Computed values

Task: estimate the DFT (r2SCAN) result for CuNb8 (space group I4/mmm).
Answer: N(E) within ~0.2 eV of EF 1.008 states/eV per atom

Task: estimate the DFT (r2SCAN) result for Ag4Zn4Ge (space group I4/mmm).
Answer: N(E) within ~0.2 eV of EF 0.265 states/eV per atom

Task: estimate the DFT-PBEsol result for Pt2ZrSSe5 (space group P3m1).
Answer: N(E) within ~0.2 eV of EF 0.130 states/eV per atom

Task: estimate the hybrid DFT (HSE06) result for Ga2CuZr (space group P4/nmm).
Answer: N(E) within ~0.2 eV of EF 0.348 states/eV per atom, G_VRH 66.91 GPa, E_Hill 166.2 GPa, elastic constant C11 200.0 GPa, elastic constant C12 74.25 GPa and elastic constant C13 63.85 GPa